Task: estimate the DFT (PBEsol) result for Sc incorporated on the Zr sublattice in As₂NiZr₂ (P6₃/mmc) (25% Sc doping).
Answer: cell parameter a 3.915 Å, unit cell dimension c 12.92 Å, mean dopant–neighbour distance over the 9 closest atoms 2.828 Å and per-atom volume change ΔV/V0 0.228 %

Q: What does optB88-vdW give for a neutral Pd vacancy (next to 2 Li and 10 Pd) in LiPd7 (Fm-3m) (32-atom cell, Pd-rich) (remark: doubtful: it includes the strain energy of another functional's geometry)?
A: The formation energy is 1.15 eV.

Task: estimate the WC result for Mo incorporated on the Hf sublattice in C₃HfTa₂ (I4/mmm) (site fraction 1/5) (remark: doubtful: it includes the strain energy of another functional's geometry).
Answer: ΔE_sub 2.13 eV

Q: What does RPBE give for a neutral Sn-on-Ge antisite defect (6-fold site) in Ge₂SeSnTe₂ (P3m1) (24-atom supercell, elemental reference states) (remark: doubtful: it includes the strain energy of another functional's geometry)?
A: The formation energy is -0.14 eV.

Task: estimate the DFT (r2SCAN) result for the (1 0 0) surface of AlIn₂N₅Sc₂ (C2/m) (film 9.1 angstroms in thickness).
Answer: surface energy 2.75 J m⁻²

Task: estimate the DFT (PBE) result for the (10-10) surface of TaN (P63/mmc) (10.2 Å film) (remark: doubtful: it includes the strain energy of another functional's geometry).
Answer: surface energy 2.15 J m⁻²

Task: estimate the PET-OMat-S (machine-learned potential) result for NbW3C4 (Imm2).
Answer: Hill-averaged shear modulus GH 234.1 GPa and Young's modulus (Voigt–Reuss–Hill average) 574.2 GPa

Task: estimate the PET-OMat-S (machine-learned potential) result for the (10-10) surface of InY₂ (P6₃/mmc) (film 4.6 angstroms in thickness).
Answer: surface energy 1.04 J m⁻²

Task: estimate the DFT (LDA) result for a 2D sheet of MoNbS₄ (C2/m) (1 ML).
Answer: WF 6.23 eV

Task: estimate the PET-OMat-S (machine-learned potential) result for Cu incorporated on the Cd sublattice (site 3 of 3) in Cd₃SeTe₃Zn (R3m) (site fraction 1/12).
Answer: ΔE_sub 0.91 eV

Q: What does DFT (LDA) give for a 2D sheet of Cl₆GaTi (R3) (1 ML)?
A: The calculated electronic band gap is 0.24 eV.

Q: What does DFT (PBEsol) give for Au incorporated on the Cd sublattice (site 2 of 2) in ordered Mg₀.₂Cd₀.₈O (C2/m) (site fraction 1/12) (remark: doubtful)?
A: The DOS within ~0.4 eV of EF is 0.100 states/eV per atom.

Task: estimate the DFT (PBE) result for the neutral Al vacancy in Al₄MgO₈Zn (F-43m) (28-atom host supercell).
Answer: average displacement of first-nearest-neighbor atoms away from the defect site 0.203 Å and largest displacement magnitude among host-lattice atoms 0.233 Å

Task: estimate the TPSS result for a neutral Al-on-C antisite (6-fold site) in rhombohedral Al4C3 (R-3m) (under -1.5% of biaxial strain in the (0001) plane, 28-atom cell).
Answer: calculated HOMO-LUMO gap 0.000 eV

Q: What does DFT (r2SCAN) give for the (1 0 0) surface of MoSi2-type PdZr₂ (film 8.3 angstroms in thickness)?
A: The WF is 3.59 eV.

Task: estimate the RPBE result for Ge incorporated on the Si sublattice in Co₂HfSi₂ (I4/mmm) (site fraction 1/10).
Answer: DOS within ~0.4 eV of EF 0.544 states/eV per atom